Simulation summary

formula, space group, case, functional, remark, result
amorphous InGaZnO4 quenched at 3 K/ps, -, "In atom (neighbours O at 2.04, 2.08, 2.17, 2.17 and 2.32 Å; nearest metal In at 3.15 Å; 4.93 Å from the defect) at an O vacancy (charge +1; the missing O was bonded to 1 In, 1 Ga and 2 Zn; nearest metals Zn at 1.9 Å, Ga at 2.0 Å, In at 2.5 Å, Zn at 2.9 Å and Ga at 3.7 Å)", HSE06 on r2SCAN geometries, not checked against measurements; a learned potential made the glass; this method's Ga and In couplings were 30 to 70% too small in two measured radicals; the isotropic part lacks core polarization; this form is never the stable one in HSE06, isotropic ¹¹⁵In hyperfine coupling 109 MHz; principal ¹¹⁵In hyperfine value (smallest in size) 106 MHz; principal ¹¹⁵In hyperfine value (middle in size) 106 MHz; principal ¹¹⁵In hyperfine value (largest in size) 117 MHz
alpha-quartz SiO2, "P3221, #154", "(Ga_Si + H_i) complex, N↑ − N↓ equivalent to 0 μB at q = 0 and 1 μB at q = -1", HISS, it has rearranged away from the named sites; one charge is never the lowest (negative U); one vibration describes it poorly; from an extrapolated curve; such values missed their lab check, "Huang Rhys factor (charge -1, from the geometry of charge 0) 95"
dissociation step *CH3NC(CH2)NCH → *CH3NCCH2 + *HCN on the (10-11) facet of Ru, -, -, RPBE//rev-vdW-DF2, -, activation barrier from the adsorbed reactant 0.52 eV